When MgCdSe2 [P3m1] is calculated with r2SCAN, the electron-phonon contribution to the band gap temperature coefficient at 300 K (fixed lattice) is -0.58 meV/K, the explicit (electron-phonon) part of the zero-point shift of Eg is -85 meV and the electron-phonon renormalization of the band gap at 300 K (fixed lattice) is -220 meV.